DFT-HSE06 run on MgIn2SiN4 (I-42m), ε_biax = +2.4% in the (001) plane, all other strains zero finished: calculated direct gap E_g,dir = 2.447 eV, direction-averaged hole mass m_h (harmonic mean) = 0.869 m0, strain energy = 15.59 meV/atom, mean in-plane stress σ_∥ (positive = tensile) = 7.822 GPa
DFT (LDA) run on NiFe (P42/mmc), started as P42/mmc finished: density of electronic states g(E) within roughly 0.2 eV on either side of the Fermi level = 0.867 states/eV per atom, spin polarisation of the electronic states near the Fermi level = -42.08 %, maximum spin magnetic moment on a single atom = 2.550 Bohr magnetons; vs experimental value: Fe0.5Ni0.5 (alloy, Fm-3m): ordered moment 2.6 μB (for Fe, neutron diffraction and magnetometry)
PET-OMAD-S (machine-learned potential) run on SrCaB4C4 (P4/mcc) finished: bulk modulus K = 135 GPa
HSE06+D3(BJ) run on ZnTe (Pnma) finished: calculated E_gap = 1.73 eV; vs experimental value: ZnTe (zinc blende, F-43m): band gap 2.25 eV
DFT-HSE06 run on Bi2O2S (Pnnm), at 1.5 GPa (remark: doubtful: the cell's symmetry or starting geometry may have kept it from a lower structure) finished: atomic volume = 17.2 Å3/atom
N12-SX run on VSn2Se6 (C2/m) finished: maximum spin magnetic moment on a single atom = 1.263 Bohr magnetons
WC run on Tl2CdPbS4 (I-42m) finished: calculated direct gap E_g,dir = 0.736 eV
G0W0+BSE run on CaLa2SnO6 (R-3) (remark: doubtful) finished: exciton binding energy (lowest direct state) = 0.625 eV, photon energy of the first optically allowed exciton resonance = 6.158 eV, RI at 589 nm (incl. excitons) = 2.043
r2SCAN+rVV10 run on SrIr2Si2 (I4/mmm), -3% uniaxial strain along [100] finished: density of electronic states g(E) within roughly 0.2 eV on either side of the Fermi level = 0.257 states/eV per atom
PET-OMAD-S (machine-learned potential) run on Ba4AlInSn2As2 (Pm) finished: ΔH_f = -0.73 eV/atom
DFT-r2SCAN run on Mo4Zr (I4/m), in the unit cell of Ta4Zr finished: density of electronic states g(E) within roughly 0.2 eV on either side of the Fermi level = 0.647 states/eV per atom
PET-OMat-S (machine-learned potential) run on KZn4As3 (P4/mmm) finished: frequency of the lowest Γ-point optical mode (negative values denote imaginary frequencies) = 52.54 cm^-1
WC run on CdAg3 (P63/mmc), in the unit cell of PdAg3 finished: density of electronic states g(E) within roughly 0.2 eV on either side of the Fermi level = 0.246 states/eV per atom
DFT-r2SCAN run on Sr3Cd2O5 (Immm) finished: atomic volume = 16.2 Å3/atom
DFT-r2SCAN run on Rb3KHg2Pb2 (Pm) finished: atomic volume = 42.0 Å3/atom
DFT-r2SCAN run on Ba3Bi2O7 (I4/mmm), under biaxial strain of +2% in the (001) plane finished: density of electronic states g(E) within roughly 0.4 eV on either side of the Fermi level = 0.141 states/eV per atom, strain energy = 7.967 meV/atom, mean in-plane stress σ_∥ (positive = tensile) = 3.611 GPa
vdW-DF-C09 run on GeMg3O4 (R-3m) finished: conduction-band effective mass = 1.02 m0
DFT-HSE06 run on MgHg4Zn3S8 (P3m1) finished: unit-cell edge length a = 4.026 Å, c-axis length = 26.52 Å, ρ = 5.706 g cm⁻³, mean NN distance = 2.425 Å
vdW-DF3-opt2 run on Bi3O4I (P4/mmm) finished: atomic volume = 19.2 Å3/atom
DFT-HSE06 run on Ba2MgUO6 (Fm-3m), +3% biaxial strain in the (111) plane, other dimensions held finished: calculated E_gap = 3.88 eV
DFT-r2SCAN run on Zr3O (P6322) finished: ΔH_f = -1.52 eV/atom
DFT-HSE06 run on HfNiSi2 (Pmn21) finished: calculated E_gap = 0.00 eV
DFT-PBEsol run on NaHgSe (C2/m), ε = +2% along [001], all other strain components zero finished: conduction-band effective mass = 0.21 m0
r2SCAN+rVV10 run on C2H6Cl5TaTe (Cmc21) finished: ΔH_f = -0.75 eV/atom